Simulation summary

The reaction O-[C3H9Si]* + MoCp2H2 → O-MoH(C5H5)2* + [C3H9Si]H (MoCp2H2 = bis(cyclopentadienyl)dihydridomolybdenum) at a full inhibitor layer of (dimethylamino)trimethylsilane (bound by SiMe3(NMe2) + H* → SiC3H9* + C2H7N; 2.8 per nm²) on a-SiO2 with a surface OH coverage of 4.1 per nm² (1.45 nm² cell) was studied in r2SCAN+rVV10 (remark: not checked against measurements; a spectator ligand has slipped on or left its metal; one patch of a glass that a learned potential made; the slab has a lower form), where its ETS relative to the separated reactants equals 3.07 eV and its activation barrier relative to the adsorbed state equals 3.67 eV. Within optB88-vdW//r2SCAN+rVV10, the reaction [C2H3O2]* + TiCl4 → Cl* + [C2H3O2]TiCl3 at a full inhibitor layer of acetic acid (bound by AcOH + NH2* → C2H3O2* + NH3; 4.3 per nm²) on amorphous Si3N4 with surface densities of 4.3 NH2 and 4.3 NH per nm² (1.16 nm² cell) (remark: not checked against measurements; its edge-sharing tetrahedra may be unusually reactive; one patch of a glass that a learned potential made; the slab has a lower form) is found to have an ETS relative to the separated reactants of 0.47 eV, an activation barrier relative to the adsorbed state of 1.53 eV and a reaction energy between isolated reactants and isolated products of 0.41 eV. Within optB88-vdW//r2SCAN+rVV10, the reaction MoCl5 → MoCl4* + Cl* at a full inhibitor layer of bis(dimethylamino)dimethylsilane (bound by SiMe2(NMe2)2 → SiC6H17N2* + ½ H2; 1.9 per nm²), less one molecule per cell, on clean Ru(0001) surface (1.57 nm² cell) (remark: not checked against measurements) is found to have an ETS relative to the separated reactants of -5.21 eV, an activation barrier relative to the adsorbed state of 0.07 eV, an ETS(inhibited) − ETS(uninhibited), each at its best site of -0.25 eV and an E(adsorbed products) − E(separated reactants) of -5.55 eV. Within rev-vdW-DF2//r2SCAN+rVV10, the reaction [C2H5O]* + Mo(CO)6 → [C2H5O]Mo(CO)5* + CO at a full inhibitor layer of ethanol (bound by EtOH → C2H5O* + ½ H2; 6.7 per nm²) on clean W(110) surface (1.48 nm² cell) (remark: not checked against measurements; from a constrained structure, not a true saddle) is found to have an ETS relative to the separated reactants of 4.60 eV and an activation barrier relative to the adsorbed state of 4.94 eV. The reaction [C2H3O2]* + Hf(MeCp)2Me2 → Me* + [C2H3O2]Hf(MeCp)2Me* (Hf(MeCp)2Me2 = dimethylbis(methylcyclopentadienyl)hafnium) at a full inhibitor layer of acetic acid (bound by AcOH + OH* → C2H3O2* + H2O; 6.7 per nm²), less one molecule per cell, on a-HfO2 with a surface OH coverage of 6.7 per nm² (1.19 nm² cell) was studied in optB88-vdW//r2SCAN+rVV10 (remark: not checked against measurements; one patch of a glass that a learned potential made), where its ETS relative to the separated reactants equals 0.59 eV, its activation barrier relative to the adsorbed state equals 1.64 eV and its E(adsorbed products) − E(separated reactants) equals 0.27 eV. The reaction [C2H3O2]H* + Ru(EtCp)2 → [C2H3O2]Ru(EtCp)* + EtCpH (Ru(EtCp)2 = bis(ethylcyclopentadienyl)ruthenium) at a full inhibitor layer of acetic acid (bound by AcOH + OH* → C2H3O2* + H2O; 3.9 per nm²), less one molecule per cell, on a-Ta2O5 with a surface OH coverage of 4.7 per nm² (1.27 nm² cell) was studied in optB88-vdW//r2SCAN+rVV10 (remark: not checked against measurements; from a constrained structure, not a true saddle; one patch of a glass that a learned potential made; the slab has a lower form), where its ETS relative to the separated reactants equals 0.67 eV and its activation barrier relative to the adsorbed state equals 2.37 eV. The reaction [CH3O3S]* + Ru(tmm)(CO)3 → [CH3O3S]Ru(tmm)(CO)2* + CO (Ru(tmm)(CO)3 = tricarbonyl(trimethylenemethane)ruthenium) at a full inhibitor layer of methanesulfonic acid (bound by MeSO3H → CH3SO3* + ½ H2; 5.4 per nm²) on clean Cu(111) surface (1.48 nm² cell) was studied in optB88-vdW//r2SCAN+rVV10 (remark: not checked against measurements; an unconfirmed saddle; the reference layer relaxed to a lower form), where its ETS relative to the separated reactants equals 1.27 eV and its activation barrier relative to the adsorbed state equals 1.87 eV. Within rev-vdW-DF2//r2SCAN+rVV10, the reaction [C5H4N]* + Ru(EtCp)(dmpd) → dmpd* + [C5H4N]Ru(EtCp)* (Ru(EtCp)(dmpd) = (2,4-dimethylpentadienyl)(ethylcyclopentadienyl)ruthenium) at a full inhibitor layer of pyridine (bound by pyridine → C5H4N* + ½ H2; 4.5 per nm²) on clean TiN(100) surface (1.78 nm² cell) (remark: not checked against measurements; from a constrained structure, not a true saddle) is found to have an ETS relative to the separated reactants of 6.97 eV and an activation barrier relative to the adsorbed state of 7.52 eV.